Calculated properties

formula, space group, system, functional, remark, result
CuAu-I Ga0.5Al0.5As, -, -, DFT (LDA), -, lattice parameter along the a axis 3.986 Å; unit cell dimension c 5.629 Å
rhombohedral Ge1 S1 Sn1 Te1, R3m, "phosphorus at the sulfur position, 1/7 substitution", DFT-PBE, -, lattice parameter along the a axis 4.145 Å; unit cell dimension c 21.61 Å; ⟨d⟩ from the doped site to its 6 NNs 2.787 Å; change in average atomic volume -2.657 %
rhombohedral B1 Ga1 P2, R3m, "neutral gallium-on-boron antisite defect, supercell size: 28 atoms", DFT-PBEsol, -, average nearest-neighbor outward relaxation at the defect site 0.263 Å; displacement d_max of the most displaced host atom 0.284 Å
monoclinic ordered Hf0.5Zr0.5S2, P2/m, "isolated sheet, 2-layer slab", vdW-DF-cx, -, electron affinity (EA) 5.33 eV
α-Sn, Fd-3m, "(111) surface plane, 18.8 Å thick hydrogen-passivated film", DFT-PBE, doubtful, DOS within ~0.2 eV of E_F 0.024 states/eV per atom
hexagonal Cl6 La1 Y1, P-6, -, DFT-PBE, doubtful: it includes the strain energy of another functional's geometry, ΔE_f -2.35 eV atom⁻¹
rhombohedral As1 Ga2 N1, R3m, "(11-20) surface plane, thickness t = 3.6 Å", DFT-PBE, -, ionization potential (IP) 5.31 eV
cubic ordered Sn0.75Si0.25C, P-43m, "neutral oxygen interstitial, pure-element reservoirs, 32-atom supercell", PBE+D3, doubtful: it includes the strain energy of another functional's geometry, E_form -0.88 eV
tetragonal C, I41/amd, "substitutional boron, (001)-oriented, in-plane biaxial strain of -1%, 1 of 32 sites doped", DFT-PBEsol, -, substitution energy E_sub 1.22 eV
rhombohedral Pb1 S1 Sn1 Te1, R3m, "(11-20) surface plane, thickness t = 6.5 Å", PW91, -, electron affinity (EA) 4.02 eV
orthorhombic Au2 In1 Sn1, Pmn21, "(100) surface plane, thickness t = 6.1 Å", DFT (r2SCAN), doubtful, DOS within ~0.2 eV of E_F 0.344 states/eV per atom
monoclinic Mo1 Te8 W2 Zr1, Pm, -, DFT-PBEsol, doubtful: it includes the strain energy of another functional's geometry, alloy formation enthalpy from the Pm parent compounds ZrMo3Te8 and ZrW3Te8 1.304 meV/atom
NbWO4, P-6m2, "Bi substituting for W, under +1.5% of biaxial strain in the (0001) plane, 1 in 4", PBE+D3(BJ), -, lattice parameter along the a axis 2.935 Å; unit cell dimension c 9.812 Å; ⟨d⟩ from the doped site to its 6 NNs 2.301 Å; change in average atomic volume 0.189 %
trigonal As1 Ga1 In1 P1, P3m1, -, DFT-PBEsol, -, lattice parameter along the a axis 4.068 Å; unit cell dimension c 6.703 Å; mass per unit volume 5.020 g/cm^3; mean distance to the closest neighbouring atom 2.430 Å; smallest interatomic separation 2.361 Å
alpha-SnS, Pnma, "(010) surface, 4.0 Å film", DFT-PBE, -, specific surface energy 0.23 J m-2
A15 Nb3Pb, -, -, DFT-PBE, doubtful, DOS within ~0.4 eV of E_F 1.050 states/eV per atom